First-principles data

Calculations on SnPb3SeTe3 in P4/mmm (+3% (001) biaxial strain, out-of-plane dimension fixed) with GGA-PBEsol yield a lowest ω_opt(Γ) (< 0 if imaginary) of -58.40 cm^-1.
Calculations on ordered ZnS0.4Se0.2Te0.4 in Cm ((001) plane strained biaxially by -1%) with GGA-PBEsol yield a lowest ω_opt(Γ) (< 0 if imaginary) of 47.40 cm^-1.